Computed values

With r2SCAN+rVV10, we obtain for one Kr atom in amorphous SiO$_2$ (low density) (one amorphous cell, at its Si10O10 ring bottleneck, nearest atom 2.87 Å from the center in the gas-free matrix, minimum penetrant–matrix distance Kr–O 3.01 Å) (remark: not checked against measurements; the glass is a bond-switching model) a permeation energy barrier ΔE$_{perm}$ (top of the easiest pathway through the glass, with the free gas as zero) of 0.02 eV, a percolation barrier for diffusion through the glass, measured from the deepest site of 0.30 eV and a zero-point vibrational energy correction to the permeation barrier height of 0.01 eV.